{"compound": "a shorted capacitor of polar (Pca21) Hf0.5Zr0.5O2 (001) between Mo(110) electrodes", "system": "8 cation planes thick, ordered alloy, bcc Mo strained to fit the film, abrupt single-domain model, polarization counted from cubic fluorite, with Ta in place of all the outermost cations and 1/2 O added for each outermost cation at its top interface", "method": "r2SCAN+rVV10", "remark": "not checked against measurements", "Δ[(φn,top + φn,bottom)/2] between polarization states (up − down) [eV]": -0.31, "energy difference between the two polarisation directions (upward minus downward) [J m⁻²]": -0.48, "top-electrode voltage that equalises the energies of the two polarisation states (to first order) [V]": 0.49}
{"compound": "zero-bias MIM junction of FE Hf0.5Zr0.5O2(111) (Pca2_1) with Ru(0001) on both sides", "system": "6 cation planes thick, ordered alloy, hcp Ru strained to fit the film, abrupt single-domain model, polarization counted from cubic fluorite, with W in place of all the outermost cations and 1 O added for each outermost cation at its top interface", "method": "LDA on r2SCAN+rVV10 geometries", "remark": "not checked against measurements", "Δ[(φn,top + φn,bottom)/2] between polarization states (up − down) [eV]": -0.25, "energy difference between the two polarisation directions (upward minus downward) [J m⁻²]": -0.33}
{"compound": "tetragonal PbTiO3(001) thin film (space group P4mm) with platinum (001) top and bottom electrodes shorted together", "system": "17 cation planes thick, ending in PbO, fcc Pt strained to fit the film, abrupt single-domain model, with La in place of all the outermost cations at its top interface", "method": "TASK on r2SCAN+rVV10 geometries", "remark": "not checked against measurements; carriers spilled into the film in r2SCAN+rVV10, so barriers and fields reflect a pinned band edge, not the interface; a band edge is near the Fermi level in r2SCAN+rVV10, so carriers may spill into the film", "Δ[(φn,top + φn,bottom)/2] between polarization states (up − down) [eV]": -1.19}
{"compound": "zero-bias MIM junction of FE Hf0.5Zr0.5O2(001) (Pca2_1) with W(110) on both sides", "system": "8 cation planes thick, ordered alloy, bcc W strained to fit the film, abrupt single-domain model, polarization counted from cubic fluorite, with 1/2 F added for each outermost cation at its top interface", "method": "RPBE on r2SCAN+rVV10 geometries", "remark": "not checked against measurements", "Δ[(φn,top + φn,bottom)/2] between polarization states (up − down) [eV]": 0.15, "energy difference between the two polarisation directions (upward minus downward) [J m⁻²]": -0.06}